We ran DFT (PBE) on Ga2AlPAs2 in #119 and found that its directional harmonic mean hole mass ⟨1/m_h*⟩⁻¹ is 0.181 mₑ.
When zinc-blende gallium(III) arsenide in #216 is calculated with DFT (PBE), the directional harmonic mean hole mass ⟨1/m_h*⟩⁻¹ is 0.075 mₑ. Experiment gives it a hole mass of 0.45 m_e (300 K).